{"compound": "Fe", "space_group": "Fm-3m, no. 225", "system": "(111) surface, film 11.8 angstroms in thickness", "method": "r²SCAN", "remark": "doubtful", "surface formation energy [J m-2]": 2.42, "observed": "Fe (Im-3m): mean surface energy 2 J/m² (rounded value)"}